DFT results

HSEsol run on tetragonal Ti4Zn (I4/mmm), (100) plane strained biaxially by +2.4% finished: density of states within about 0.2 eV of the Fermi level = 0.804 states/eV per atom, energy relative to the unstrained cell = 15.21 meV/atom, mean in-plane stress, positive in tension = 5.921 GPa
DFT-PBEsol run on BaTiMnBi2O (Pmmm) (remark: doubtful: it relaxed to a cell whose proportions differ from the given one's by over 8%) finished: density of states within about 0.2 eV of the Fermi level = 0.461 states/eV per atom, spin polarisation near the Fermi level = 18.52 %, shear modulus (Hill average) = 28.24 GPa, Young's modulus (Hill average) = 73.86 GPa, largest spin moment on one atom = 3.096 μB, Poisson's ratio (Hill average) = 0.308
OFR2 run on Rh3Co (Pm-3m) finished: density of states within about 0.2 eV of the Fermi level = 1.344 states/eV per atom, mean Fermi velocity = 3.730 10⁵ m/s, spin polarisation near the Fermi level = -10.59 %, largest spin moment on one atom = 1.925 μB
DFT (LDA) run on CaYSeS (R3m) finished: density of states within about 0.2 eV of the Fermi level = 0.334 states/eV per atom, mean Fermi velocity = 6.518 10⁵ m/s
DFT-PBEsol run on rhombohedral ordered Sn0.25Si0.25Ge0.5 (R3m) finished: density of states within about 0.2 eV of the Fermi level = 0.056 states/eV per atom
optB88-vdW run on hexagonal Mn5Fe (P-62m), applied [11-20]–[1-100] shear of +1.12% finished: density of states within about 0.2 eV of the Fermi level = 1.292 states/eV per atom
DFT (LDA) run on tetragonal Ba2AuTlO4 (P4/mmm) finished: density of states within about 0.2 eV of the Fermi level = 0.043 states/eV per atom
revTPSS run on Nb4Se3S (P-6m2) (remark: doubtful: the average over energy may be far from the value at the Fermi level itself, and can even change the other way) finished: density of states within about 0.2 eV of the Fermi level = 0.535 states/eV per atom